Computed values

Si(100)-(2×1), with one OH and one H on each dimer, and every OH on the same side of the row, band of the O-H stretch of OH bonded to Si (2 modes per cell) at the reacting site before the step O-H* + MoO2Cl2 → O-MoO2Cl* + HCl, 1.2 nm² cell / rev-vdW-DF2 / intensity-weighted band center in the harmonic approximation: 3650 cm^-1
(101)-oriented alpha-cristobalite SiO2 with 4.9 Q3 Si-OH surface sites per nm², band of the bend of OH bonded to Si (the lower in wavenumber of 2 such; one mode per cell) at the reacting site after the step O-H* + SiH3(NiPr2) → O-SiH3* + HNiPr2, lateral cell size 1.6 nm² / r2SCAN+rVV10 (remark: such values missed their lab check in r2SCAN+rVV10; the product may have lower forms; less sure, as it couples to atoms that were held) / harmonic frequency ω: 850 cm^-1 / vibrational wavenumber in the harmonic approximation with hydrogen exchanged for deuterium: 625 cm^-1
H-terminated Si0.5Ge0.5(100)-(2×1) (one H per dimer atom), band of the Si-H stretch of SiH bonded to three Ge (mixed with the Si-H stretch of SiH bonded to two Ge and Si; one mode per cell), lateral cell size 1.2 nm² / PBEsol (remark: one random arrangement of the alloy) / harmonic frequency ω: 2094 cm^-1
OH-terminated α-Al2O3(0001) with 15.3 bridging OH nm⁻², band of the rock of CH3 bonded to Si (mixed with the antisymmetric Si-C stretch of CH3 bonded to Si; the lower in wavenumber of 2 such; one mode per cell) at the reacting site after the step O-H* + SiMe2(NMe2)2 → O-SiMe2(NMe2)* + HNMe2, lateral cell size 1.4 nm² / r2SCAN+rVV10 (remark: such values missed their lab check in r2SCAN+rVV10; the product may have lower forms) / harmonic frequency ω: 666 cm^-1 / vibrational wavenumber in the harmonic approximation with hydrogen exchanged for deuterium: 534 cm^-1
(0001)-oriented β-Si3N4 with 6.0 NH2 and 6.0 NH surface species per nm², band of the bend of NH bonded to two Si (mixed with the wag of NH2 bonded to Si; the lower in wavenumber of 2 such; one mode per cell) at the reacting site after the step N-H* + MoCl5 → N-MoCl4* + HCl, lateral cell size 1.5 nm² / r2SCAN+rVV10 (remark: such values missed their lab check in r2SCAN+rVV10; the product may have lower forms; less sure, as it couples to atoms that were held) / harmonic frequency ω: 718 cm^-1 / vibrational wavenumber in the harmonic approximation with hydrogen exchanged for deuterium: 514 cm^-1
baddeleyite-type hafnium oxide, defect pair of substitutional carbon on the oxygen site and substitutional magnesium on the hafnium site (CO–MgHf), charge 0, at a 3-fold site of O, C1 symmetry, local vibrational mode: the only one, mainly a stretch of O-C / RPBE at r2SCAN's lattice (remark: its lab check passed, but had no case like this) / harmonic frequency ω: 1227 cm^-1
bare AlN(10-10), band of the C-H stretch of CH3 bonded to Al and Si (one mode per cell) at the reacting site after the step SiMe3(NMe2) → SiMe3* + NMe2*, lateral cell size 0.9 nm² / r2SCAN+rVV10 (remark: the product may have lower forms) / harmonic frequency ω: 3056 cm^-1 / anharmonicity-corrected wavenumber (Morse model): 2925 cm^-1 / vibrational wavenumber in the harmonic approximation with hydrogen exchanged for deuterium: 2248 cm^-1
rhombohedral perovskite lanthanum aluminate, defect pair of a vacancy on the oxygen sublattice and hydrogen at an interstitial site (V(O)–H(i)), charge +1, C2 symmetry, local vibrational mode: the highest of 3 / r2SCAN (remark: the H fills the vacancy; rough, as the stretch pulls hard on its neighbours) / harmonic frequency ω: 1177 cm^-1 / harmonic vibrational frequency (80-site supercell, single k-point): 1159 cm^-1 / harmonic wavenumber with deuterium substituted for the hydrogen atom of the defect: 867 cm^-1
hafnon (hafnium silicate), defect pair of substitutional nitrogen on the oxygen site and hydrogen at an interstitial site (N(O)–H(i)), charge +2, C1 symmetry, local vibrational mode: the 2nd highest of 4, a bend or wag of H across its bond to N / PBEsol at r2SCAN's lattice / harmonic frequency ω: 1363 cm^-1